Simulation summary

* CdBeTe2 (I-42d), Sb on Te's site: the study of a defect (r2SCAN+rVV10, along one configuration coordinate) width of the acceptor-related luminescence band at room temperature 0.27 eV, defect electron-phonon coupling strength (Huang-Rhys S) 8.3
* monoclinic Ca7Cu16NiO32 (P2, No. 3): HSEsol (remark: the magnetic order is undecided) total magnetic moment per atom 0.04 μB per atom